Simulation summary

Crystal & Symmetry & Theory & Highest Γ-point phonon frequency of the simulation cell [cm-1] \\
\hline
Li2CdI4 & Cmmm & r²SCAN & 258.1 \\